DFT results

Compound  Space group  System  Method  Remark  Result
Ge2N2S  Cmc2_1, No. 36  -  r2SCAN  -  average volume per atom 15.8 A^3/atom
Li4S3OH4  Pm, No. 6  -  AM05  doubtful: the cell and its end members may not have kept one structure  formation energy referenced to the Ama2 phases of LiOH and LiSH 20.61 meV/atom
Ti3NTe  Cmcm, No. 63  W dopant on a Ti site (W_Ti) (site 2 of 2), 1 in 18  r2SCAN  -  electronic DOS in a window of about ±0.4 eV centered on the Fermi energy 0.630 states/eV per atom
CmCd3O4  Pm-3m  -  HSE06  -  modulus of rigidity (Hill average) 49.86 GPa; Young's modulus (Voigt–Reuss–Hill average) 133.3 GPa; largest local magnetic moment (spin contribution) 6.508 Bohr magnetons; enthalpy of mixing ΔH_mix from the Fm-3m end members CmO and CdO -97.22 meV/atom; ν (Hill average) 0.336; isotropic aggregate VP 4.640 km/s
yttrium nitride Y2N  R-3m, No. 166  (11-20) surface plane, 8.7 Å film  PBEsol  -  work function φ 3.06 eV
MnFeHfSi2  I-4m2  (100) surface, 5.5 Å film  PBEsol  -  magnetic moment 0.54 μB per atom
Ga6Al2P3As5  Pm, No. 6  neutral vacant As site (Va_As) (site 2 of 5), 32-atom cell, from the pure elements  r²SCAN+D3(BJ)  -  defect formation enthalpy ΔHf 4.07 eV
Fe3Al2B2  Cmmm  (110) surface, 5.7 Å film  HISS  doubtful  work function φ 4.59 eV
La3PSe2(001) surface  Immm, No. 71  6.4 Å film  HSEsol  -  electronic DOS in a window of about ±0.2 eV centered on the Fermi energy 0.287 states/eV per atom
Ti2Pd3 intermetallic  Cmcm, No. 63  (110) surface plane, 8.9 Å film  PBEsol  -  electronic DOS in a window of about ±0.2 eV centered on the Fermi energy 0.942 states/eV per atom
NbVFe2 intermetallic  P4/mmm, No. 123  Ti dopant on a vanadium site (Ti_V), 1 in 8  PBEsol  doubtful: it relaxed to a cell whose proportions differ from the given one's by over 8%  electronic DOS in a window of about ±0.4 eV centered on the Fermi energy 0.951 states/eV per atom; spin polarization around the Fermi energy -5.10 %; M_tot per cell 4.131 Bohr magnetons; largest local magnetic moment (spin contribution) 0.309 Bohr magnetons
Ag2CdSnS3Se  Cm, No. 8  Co dopant on an Ag site (Co_Ag), 1 in 8  SCAN0  doubtful: the moment doesn't fit the electron count, so bands are partly filled on this k-mesh  calculated largest eigenvalue gap in the neighborhood of the Fermi level 1.211 eV; calculated occupied-unoccupied gap 0.000 eV; M_tot per cell 3 Bohr magnetons; largest local magnetic moment (spin contribution) 2.625 Bohr magnetons
barium strontium cadmium arsenide BaSrCdAs2  Cmc2_1, No. 36  Si dopant on an As site (Si_As) (6-fold site), 1 in 12  PBEsol  -  calculated largest eigenvalue gap in the neighborhood of the Fermi level 0.596 eV; calculated occupied-unoccupied gap 0.000 eV
Ag2FeSiS4  Pc, No. 7  In dopant on a Si site (In_Si), 1 in 4  HSE06  -  energy of substitution 1.33 eV
scandium aluminate perovskite(100) surface  Pnma, No. 62  7.8 Å film  r²SCAN+D3(BJ)  -  surface energy γ 2.14 J/m^2
Ag2CuAsS4  I-4  Au substituting for Ag (site 1 of 2), 1 in 8  optB88-vdW  doubtful: it includes the strain energy of another functional's geometry  energy of substitution 0.60 eV
Hf2TiSe2Te4  -  neutral vacant Te site (Va_Te) (next to 1 Hf and 2 Ti) in a sheet, 27-atom cell  PBEsol  -  electronic DOS in a window of about ±0.4 eV centered on the Fermi energy 0.431 states/eV per atom
Rh5Al intermetallic  Cmmm, No. 65  (100) surface plane, 11.3 Å film  r2SCAN  -  electronic DOS in a window of about ±0.2 eV centered on the Fermi energy 1.248 states/eV per atom
scandium silver fluoride ScAgF4  P2_1/c, No. 14  (010) surface plane, 7.8 Å film  LDA  -  VBM depth below vacuum 6.82 eV
manganese tantalum fluoride MnTa2F12  P-1, No. 2  -  LDA  doubtful  electron effective mass m* 3.27 m_0
vanadium gallium carbide V5Ga2C3  R-3m, No. 166  neutral vanadium on the Ga site, 40-atom cell  LDA  -  electronic DOS in a window of about ±0.4 eV centered on the Fermi energy 0.600 states/eV per atom
TlPS3(110) surface  Immm, No. 71  5.1 Å film  r2SCAN  -  VBM depth below vacuum 5.92 eV
beryllium cadmium zinc selenide Be3Cd2Zn2Se7  Cm, No. 8  Te dopant on a Se site (Te_Se) (site 2 of 7), 1 in 21  r²SCAN-L  doubtful: it includes the strain energy of another functional's geometry  energy of substitution 0.50 eV
zinc(II) oxide (ZnO)  P3m1, No. 156  Cd dopant on a Zn site (Cd_Zn) (site 6 of 6), 1 in 18  PBEsol  -  energy of substitution 1.10 eV
Sc3IrGa3  C2/m  Sn substituting for Ga (next to 1 Ga and 3 Ir), 1 in 18  r2SCAN  -  a 10.13 Å; cell length b 4.036 Å; c-axis lattice parameter 13.70 Å; mean distance between the dopant and its 4 nearest neighbours 2.689 Å; per-atom volume change ΔV/V0 1.098 %
MgVSiO5  Cc, No. 9  -  PBEsol  -  largest local magnetic moment (spin contribution) 0.764 Bohr magnetons
barium lanthanum zinc silicide BaLaZn2Si2  P-3m1, No. 164  (11-20) surface plane, 8.5 Å film  PBEsol  -  surface energy γ 1.13 J/m^2
Cu2CdGeSSe3  Cm, No. 8  -  r²SCAN+D3(BJ)  -  E_f -0.44 eV atom⁻¹
Zr4CuSe4S4  F-43m, No. 216  -  HSEsol  -  electronic DOS in a window of about ±0.4 eV centered on the Fermi energy 0.261 states/eV per atom
cesium chromium fluoride Cs2CrF6  Fm-3m, No. 225  (110) surface plane, 12.6 Å film  r2SCAN  -  electron affinity (EA) 6.08 eV
niobium tin sulfide Nb2Sn3S10  C2/m, No. 12  2D form, 1 layer  HSE06+D3(BJ)  -  electron affinity (EA) 5.51 eV
Sn2Ge11Si3  Pm, No. 6  neutral Si on the Ge site (Si_Ge) (site 5 of 11), 32-atom cell  HSE06  -  calculated largest eigenvalue gap in the neighborhood of the Fermi level 0.430 eV; calculated occupied-unoccupied gap 0.430 eV